| Formula | Space group | Method | Remark | Excess enthalpy over a mechanical mixture of I41/a LaNbS4 and I41/a LuNbS4 [meV per atom] |
|---|---|---|---|---|
| tetragonal Nb2LuLaS8 | I-4 | PET-OMAD-S (machine-learned potential) | doubtful: the cell and its end members may not have kept one structure | 10.07 |